stannite-type Cu2CoSnS4 by r2SCAN0 => formation energy -0.68 eV per atom